1. InB3N2P2 (space group P3m1): GGA-PBEsol N(E) within ~0.2 eV of E_F 0.098 states/eV per atom
2. β-NaS, biaxially strained by -3% in the (112̄0) plane: GGA-PBE harmonic average of the effective mass of holes over crystal directions 0.866 m_e
3. low-temperature 4H-MnO₃Sr, biaxially strained by +1.5% in the (001) plane: SevenNet-l3i5+D3(BJ) (machine-learned potential) (remark: not the ground state) energy relative to the unstrained structure 3.913 meV atom⁻¹, mean in-plane normal stress in the tension-positive convention 3.369 GPa
4. Cd2SeTe (space group R-3m), +2.4% uniaxial strain along [0001], other dimensions held: PET-OMAD-S (machine-learned potential) energy relative to the unstrained structure 3.464 meV atom⁻¹, σ (uniaxial, tension positive) 1.800 GPa
5. monoclinic ordered AlP₀.₈As₀.₂ (space group Cm): HSE06@PBE theoretical smallest direct gap 2.541 eV
6. monoclinic Br₆PbRb₂Sr (space group P2₁/c): PW91 (remark: doubtful: it includes the strain energy of another functional's geometry) formation energy from the elements -1.8 eV atom⁻¹
7. orthorhombic CoGeNiSi (space group Pmc2₁), uniaxially strained by +1.5% along [100]: r²SCAN theoretical band gap 0.0 eV
8. HfTaWN3 (space group Imm2): GGA-PBEsol formation energy from the elements -1.0 eV atom⁻¹
9. Ba3HfTi2O9 (space group P4/mmm), +6.75% shear strain between [100] and [001]: SevenNet-l3i5 (machine-learned potential) energy relative to the unstrained structure 13.44 meV atom⁻¹, τ 6.730 GPa
10. antifluorite Li₂Te, at 0.5 gigapascals: GW (G0W0 from PBE) theoretical smallest direct gap 4.613 eV
11. rhombohedral Co₈Ga₄Ni₃Sc (space group R3̄m): GGA-PBE maximum site-projected spin moment 1.180 μB
12. orthorhombic O₆ScSr₂Ta (space group Pmm2), uniaxially strained by +1.5% along [100]: GGA-PBE atomic volume 14 Å^3/atom
13. monoclinic Lu₂O₃: PW91 formation energy from the elements -3.6 eV atom⁻¹; vs measured: Lu2O3 (body-centred cubic, Ia-3): formation enthalpy -448.9 kcal/mol, or -3.893 eV/atom (298.15 K)
14. orthorhombic CrO₄Ta (space group Pmn2₁), ferromagnetic order: PBE+U magnetic moment 0.5 μ_B/atom
15. LiPbH3 (space group Pm-3m): GGA-PBEsol (remark: without LO-TO splitting) highest phonon wavenumber at q = 0 (without LO–TO splitting) 1110 cm-1
16. orthorhombic ordered Sn₀.₅Si₀.₅O₂ (space group Cmmm): GW (G0W0 from PBE) theoretical band gap 4.1 eV